formula & space group & case & functional & remark & result \\
\hline
Au₃In & Pmmn, No. 59 & cadmium atom occupying an indium lattice site, 25% Cd & PBE+SOC & - & near-Fermi-level density of states (DOS, window half-width ≈ 0.4 eV) 0.319 states/eV per atom \\
HfTa₂C₃ & I4/mmm, No. 139 & - & PBEsol & - & near-Fermi-level density of states (DOS, window half-width ≈ 0.4 eV) 0.290 states/eV per atom \\
CoMg2Zn2O5 & Imm2 & - & LDA & doubtful & near-Fermi-level density of states (DOS, window half-width ≈ 0.4 eV) 0.321 states/eV per atom; spin polarization around the Fermi energy -89.81 % \\
GaAlPSb & R3m, No. 160 & tin atom occupying an aluminum lattice site, 1 in 7 & PBEsol & - & near-Fermi-level density of states (DOS, window half-width ≈ 0.4 eV) 0.131 states/eV per atom \\
CoPt₂Cu & Pmmm, No. 47 & palladium atom occupying a platinum lattice site, 6.25% Pd & PBEsol & - & near-Fermi-level density of states (DOS, window half-width ≈ 0.4 eV) 0.950 states/eV per atom; spin polarization around the Fermi energy -48.82 %; M_tot per cell 21.32 μ_B; max. atomic spin moment m_s 2.010 μ_B \\
ordered W₀.₅Mo₀.₅ & C2/m, No. 12 & neutral tungsten vacancy (next to 2 Mo and 6 W), 24-atom cell & r2SCAN & - & near-Fermi-level density of states (DOS, window half-width ≈ 0.4 eV) 0.539 states/eV per atom \\
HfSe2 & - & sheet & LDA & - & near-Fermi-level density of states (DOS, window half-width ≈ 0.4 eV) 0.164 states/eV per atom \\
Au5Cd8 & I-43m & neutral Cd vacancy (11-fold site), 26-atom cell & PBE+D3(BJ) & doubtful & near-Fermi-level density of states (DOS, window half-width ≈ 0.4 eV) 0.301 states/eV per atom \\
Zr₂TaNbN₄ & Pmm2, No. 25 & hafnium atom occupying a niobium lattice site, 1 in 4 & r2SCAN & - & near-Fermi-level density of states (DOS, window half-width ≈ 0.4 eV) 0.329 states/eV per atom \\
TiIrO₄ & Pmmm, No. 47 & - & PBE & - & near-Fermi-level density of states (DOS, window half-width ≈ 0.4 eV) 0.267 states/eV per atom \\
Mg6AlSn & P-6m2 & Ag substituting for Mg (site 2 of 2), 1 in 18 & r2SCAN & - & near-Fermi-level density of states (DOS, window half-width ≈ 0.4 eV) 0.380 states/eV per atom \\
rock salt YSe & Fm3̄m, No. 225 & - & PBE & - & near-Fermi-level density of states (DOS, window half-width ≈ 0.4 eV) 0.502 states/eV per atom \\